Simulation summary

Formula & Space group & Case & Method & Remark & Result & experiment \\
\hline
BaPdZnGa & #160 & - & hybrid DFT (HSE06) & - & density of states within about 0.2 eV of the Fermi energy 0.431 states/eV per atom; mean carrier speed at the Fermi energy 6.701 10⁵ m/s & - \\
Ba$_2$Cu$_3$Ga & #25 & - & DFT (r2SCAN) & - & cell volume per atom 25.4 Å^3/atom & - \\
PtSi$_2$ & #225 & - & DFT (LDA) & - & density of states within about 0.2 eV of the Fermi energy 0.295 states/eV per atom; mean carrier speed at the Fermi energy 6.528 10⁵ m/s & - \\
K$_3$H$_2$F & #139 & - & DFT (PBEsol) & - & cell volume per atom 20.5 Å^3/atom & - \\
Sr$_2$Zn$_2$GeSn & #187 & - & PET-OMat-S (machine-learned potential) & - & shear modulus (VRH average) 28.25 GPa; polycrystalline Young's modulus (Hill) 68.14 GPa; stiffness matrix element C11 100.3 GPa; stiffness matrix element C12 20.42 GPa; stiffness matrix element C13 24.64 GPa; stiffness matrix element C33 39.37 GPa & - \\
H$_3$F$_2$ & #1 & under 3 GPa pressure & r2SCAN+D3(BJ) & - & density 1.652 g/cc; average distance from each atom to its closest neighbor 0.941 Å; shortest H–X distance (X in the first shell) 0.740 Å; ΔV/V$_0$ -26.02 % & - \\
BeCdSe$_2$ & #115 & (001) biaxial strain, ε = +1% & PBEsol on HSE06 bands+SOC & - & directionally averaged electron mobility at 300 K 475.6 cm2/V·s; 300 K electron mobility averaged within the strain plane 483.7 cm2/V·s; cross-plane electron mobility (normal to the strained plane, 300 K) 459.4 cm2/V·s; 300 K hole mobility μ$_p$, avg. over crystal directions 103.5 cm2/V·s; hole mobility at 300 K averaged over directions in the strained plane 114.8 cm2/V·s; hole mobility perpendicular to the strained plane at 300 K 80.97 cm2/V·s & - \\
MgSc$_2$Ti & #65 & - & DFT (PBEsol) & doubtful: it relaxed to a cell whose proportions differ from the given one's by over 8% & cell volume per atom 21.3 Å^3/atom & - \\
V$_2$In & #139 & - & PET-OMat-S (machine-learned potential) & - & stiffness matrix element C44 91.51 GPa; VRH Poisson's ratio 0.242; polycrystalline longitudinal sound velocity 5.600 km/s; transverse sound velocity v$_t$ of the polycrystalline aggregate 3.265 km/s; θ$_D$ from the mean sound velocity 425.6 K & - \\
Cu$_3$Si & #194 & - & DFT (PBEsol) & - & ρ(300 K) 6.1 uOhm cm & Cu3Si (phase not stated): resistivity 53 μΩ cm (film, 293 K) \\
ordered ZnSe$_{0.5}$Te$_{0.5}$ & #160 & (0001) biaxial strain, ε = +2% & DFT (r2SCAN) & - & cell volume per atom 26.3 Å^3/atom & - \\
YNiHgGe2 & I-4m2 & +2.25% biaxial strain in the (001) plane & DFT (r2SCAN) & - & lowest zone-centre optic mode frequency (negative when imaginary) -31.68 1/cm & - \\
Fr2K2OCl2 & I4/mmm & - & PET-MAD-S 1.6 (machine-learned potential) & - & stiffness matrix element C44 10.49 GPa; VRH Poisson's ratio 0.201 & - \\
HgAg$_2$SiS$_4$ & #121 & - & DFT (PBEsol) & - & bulk modulus B$_0$ 68 GPa & - \\
NbPtCu$_4$ & #216 & - & MS-PBEl & - & cell volume per atom 12.7 Å^3/atom & - \\
SrPdF$_6$ & #225 & - & DFT (r2SCAN) & - & lowest zone-centre optic mode frequency (negative when imaginary) -40.21 1/cm; mean electronic dielectric constant ε$_∞$ 2.169; long-wavelength index of refraction (isotropic average) 1.473; Δn (n$_e$ − n$_o$) 0.000 & - \\